First-principles data

At the r²SCAN level, orthorhombic Cd3Se2Te2Zn in No. 38 (-3.6% uniaxial strain along [001], other dimensions held) shows a reciprocal of the direction-averaged inverse hole effective mass of 0.238 m0, an energy difference ΔE with respect to the unstrained lattice of 8.350 meV per atom and an axial stress under uniaxial loading (tensile positive) of -2.265 GPa.
At the GGA-PBEsol level, Na6CS in P-6m2 shows a formation energy per atom of 0.15 eV/atom.
At the GGA-PBEsol level, rhombohedral AsGaInP in No. 160 (-0.5% biaxial strain in the (0001) plane) (remark: doubtful: the gap is so narrow that the bands may be crossed or inverted) shows a theoretical band gap of 0.10 eV.
At the DFT-LDA level, Cd4SeTe3 in R-3m shows a near-Fermi-level density of states (DOS, window half-width ≈ 0.2 eV) of 0.383 states/eV per atom.
According to r²SCAN, hexagonal CoSi2 in No. 191 (at 4 GPa) (remark: doubtful: it includes the strain energy of another functional's geometry) has a ΔH relative to P-3m1 of 520.9 meV per atom.
As measured, AlP (phase not stated) has a smallest direct gap of 3.62 eV (77 K). At the GLLB-SC level, 2H-AlP shows a theoretical direct band gap of 3.878 eV.
At the GGA-PBE level, tetragonal Al2CuMn in No. 123 shows a volume of 13.2 Å³ per atom.
At the GGA-PBE level, Co7Hg5C3 in Pmma shows a lattice parameter a of 10.79 Å, a length of lattice vector b of 2.752 Å and a cell parameter along the c axis of 13.34 Å.